Computed values

Compound	Symmetry	Case	Functional	Remark	Result
TiN(001)/monoclinic HfO₂(010)/TiN(001) capacitor with excess oxygen (3.7 atoms/nm²)	-	O atom (bonded to 1 Ti at 1.92 Å and 3 Hf at 2.19 to 2.43 Å; bonded to the added Ti; 4.2 Å into the monoclinic HfO2(010) from the electrode's outer plane) at Ti on Hf's site (3.2 Å into the monoclinic HfO2(010) from the electrode's outer plane) in a stack	DFT-r2SCAN	one small model of the interface	Bader partial charge q of oxygen (ground state) -1.32 e; occupancy gain of the atom carrying the core hole (states within about ±1 eV of EF) 0.00
(101) face of alpha-cristobalite SiO₂ carrying 4.9 hydroxyls per square nanometre as single silanols	-	surface O atom (bonded to H and Si, and to Hf of the adsorbate; donating an H bond to O; level with the adsorbate-free surface's top heavy atom) beside the adsorbed product of the step O-H* + HfCl4 → O-HfCl3* + HCl, adsorption density 0.61 nm⁻²	r2SCAN on r2SCAN+rVV10 geometries	the product may have lower forms	ground-state partial charge on O from Bader analysis -1.49 e; Bader charge of O with the core hole (hole charge included) -0.93 e
amorphous Al2O3 with 7.2 OH per nm²	-	surface O atom (bonded to H and 2 Al; donating an H bond to I; 2.4 Å below the adsorbate-free surface's top heavy atom) beside reacted HI (split into I (with no bond to the surface) and H (on O)), coverage 0.90 per nm²	r2SCAN on r2SCAN+rVV10 geometries	one small patch, and a learned potential made the glass; the surface is metastable, as it has a lower form; other products may be lower	ground-state partial charge on O from Bader analysis -1.59 e; Bader charge of O with the core hole (hole charge included) -0.96 e
monoclinic ZrO2	P21/c	C on O's site next to Mg on Zr's site, charge +2, on the O site with 3 Zr at 2.05 to 2.16 Å, atom: O with 1 C at 1.31 Å, 1 Mg at 2.22 Å and 2 Zr at 2.47 to 2.65 Å, 1.3 Å from the defect	DFT-r2SCAN	-	ground-state q_Bader(O) -1.32 e; change in O Bader charge relative to the perfect crystal -0.02 e
bare InP(110)	-	O atom (bonded to H and C, and to In of the surface) of intact adsorbed MeOH, coverage 0.68 per nm²	r2SCAN on r2SCAN+rVV10 geometries	-	ground-state partial charge on O from Bader analysis -1.21 e; Bader charge of O with the core hole (hole charge included) -0.82 e; increase in the adsorbate's Bader electron population with the core hole (an overestimate of the charge transfer) 0.25
monoclinic HfO₂	P2₁/c	hydrogen interstitial neighboring interstitial oxygen, q = +1, 3-fold coordinated O site, host O–Hf bond lengths 2.04–2.14 Å	DFT-r2SCAN	-	QTAIM charge of a single O atom 2.7 Å away from the defect centre -0.71 e; QTAIM charge of a single O atom 2.8 Å away from the defect centre -1.35 e; QTAIM charge of a single O atom 3.1 Å away from the defect centre -1.31 e; QTAIM charge of a single O atom 3.2 Å away from the defect centre -1.29 e; QTAIM charge of a single O atom 3.5 Å away from the defect centre -1.35 e; QTAIM charge of a single Hf atom 3.5 Å away from the defect centre 2.67 e
ZnO	-	bismuth substitutional on zinc, defect charge of +1	DFT-r2SCAN	-	mean Bader charge on 4 O atoms at 2.2 Å from the defect centre -1.25 e; QTAIM charge of a single O atom 3.1 Å away from the defect centre -1.29 e; mean Bader charge on 10 Zn atoms at 3.3 Å from the defect centre 1.27 e
bare amorphous InGaZnO₄ substrate	-	O atom (bonded to C and Si; O-C 1.42 Å, O-Si 1.64 Å) of intact adsorbed Si(OEt)4, adsorption density 0.86 nm⁻²	r2SCAN on r2SCAN+rVV10 geometries	one small patch, and a learned potential made the glass; at best metastable, as a reacted form is lower	ground-state partial charge on O from Bader analysis -1.38 e; Bader charge of O with the core hole (hole charge included) -0.78 e; increase in the adsorbate's Bader electron population with the core hole (an overestimate of the charge transfer) 0.15
HfZrO₄	Pc	fluorine substitutional on oxygen neighboring an oxygen vacancy, polar orthorhombic polymorph, Hf/Zr ordered on alternate (001) planes, net charge +1, on O sites with coordination shells [2 Hf at 2.12–2.24 Å + 2 Zr at 2.15–2.26 Å] and [2 Hf at 2.04–2.13 Å + 1 Zr at 2.17 Å]	DFT-r2SCAN	-	mean Bader charge on 2 O atoms at 3.1 Å from the defect centre -1.33 e; QTAIM charge of a single Hf atom 3.1 Å away from the defect centre 2.48 e; QTAIM charge of a single O atom 3.4 Å away from the defect centre -1.35 e; QTAIM charge of a single Zr atom 3.6 Å away from the defect centre 2.11 e; QTAIM charge of a single O atom 3.7 Å away from the defect centre -1.36 e; QTAIM charge of a single Zr atom 3.9 Å away from the defect centre 2.67 e
c-In₂O₃	-	gallium substitutional on indium neighboring the fluorine interstitial, charge -1, on the In site with 6 O at 2.18 Å, atom: O with 1 Ga at 1.92 Å, 3 In at 2.18 to 2.37 Å and 1 F at 2.47 Å, 1.9 Å from the defect	DFT-r2SCAN	-	ground-state q_Bader(O) -1.29 e; change in O Bader charge relative to the perfect crystal 0.00 e
(2×2)-O/Ru(0001) (0.25 ML, hcp hollow)	-	O atom (bonded to H and C, and to Ru of the surface; donating an H bond to O) of intact adsorbed MeOH, adsorption density 0.99 nm⁻²	r2SCAN on r2SCAN+rVV10 geometries	-	ground-state partial charge on O from Bader analysis -1.19 e; Bader charge of O with the core hole (hole charge included) -0.79 e; increase in the adsorbate's Bader electron population with the core hole (an overestimate of the charge transfer) 0.32
Mo(110) with one threefold-site O atom per two top-layer Mo atoms (2×1 periodicity)	-	O atom (bonded to H and C, and to 2 Mo of the surface) of intact adsorbed BuOH, adsorption density 0.89 nm⁻²	r2SCAN on r2SCAN+rVV10 geometries	-	ground-state partial charge on O from Bader analysis -1.23 e; Bader charge of O with the core hole (hole charge included) -0.83 e; increase in the adsorbate's Bader electron population with the core hole (an overestimate of the charge transfer) 0.35
bare Rh(111)	-	O atom (in C4MoO4; bonded to C and Mo) of reacted Mo(CO)6 (split into C4MoO4 (on Rh) and 2 × CO (on Rh)), coverage 1.01 per nm²	r2SCAN on r2SCAN+rVV10 geometries	other products may be lower	ground-state partial charge on O from Bader analysis -1.15 e; Bader charge of O with the core hole (hole charge included) -0.75 e; increase in the adsorbate's Bader electron population with the core hole (an overestimate of the charge transfer) 0.98
β-Ga₂O₃	C2/m	carbon substitutional on oxygen, q = +4, 3-fold coordinated O site, host O–Ga bond lengths 1.84–1.94 Å	DFT-r2SCAN	-	QTAIM charge of a single O atom 3.4 Å away from the defect centre -1.28 e; Bader charge on a single Ga atom at 3.6 Å from the defect centre, the lower of 2 distinct values there 1.90 e; net Bader charge of one gallium atom located 3.6 Å from the center of the defect, for the higher-valued of 2 kinds of site there 1.98 e; QTAIM charge of a single O atom 3.7 Å away from the defect centre -1.29 e; mean Bader charge on 2 O atoms at 3.8 Å from the defect centre -1.29 e; QTAIM charge of a single Ga atom 3.8 Å away from the defect centre 1.97 e
uncovered (110) face of tungsten	-	O atom (in C5MoO5; bonded to C, and to W of the surface; one of 2 alike) of reacted Mo(CO)6 (split into C5MoO5 (on W) and CO (on W)), adsorption density 0.88 nm⁻²	r2SCAN on r2SCAN+rVV10 geometries	other products may be lower	ground-state partial charge on O from Bader analysis -1.11 e; Bader charge of O with the core hole (hole charge included) -0.74 e; increase in the adsorbate's Bader electron population with the core hole (an overestimate of the charge transfer) 0.87
wurtzite BeO	P63mc	F on O's site next to a vacancy of O, charge +1, atom: O with 4 Be at 1.59 to 1.67 Å, 2.7 Å from the defect	DFT-r2SCAN	-	ground-state q_Bader(O) -1.74 e; change in O Bader charge relative to the perfect crystal -0.02 e